First-principles data

Compound & Theory & Remark & Step-down hop rate per path at 25 °C [s⁻¹] & Step-down hop rate per path at 100 °C [s⁻¹] & Step-down hop rate per path at 250 °C [s⁻¹] & Step-down hop rate per path at 400 °C [s⁻¹] \\
\hline
a single Rh adatom at an A step (with a square microfacet), with Zn in every second site of its edge, of Rh(111) & transition-state theory on RPBE with PBEsol's prefactor & the same calculation in r2SCAN+rVV10 missed its lab check on barriers; the added element's arrangement is assumed & 0.020 & 13 & 23000 & 1.4e+06 \\
single Ir adatom at an A-type step on Ir(111) with 50% W in the edge row, at every other site & transition-state theory on RPBE with r²SCAN+rVV10's prefactor & the same calculation in r2SCAN+rVV10 missed its lab check on barriers; the added element's arrangement is assumed & 1.4e+07 & 1.5e+08 & 2.4e+09 & 1.1e+10 \\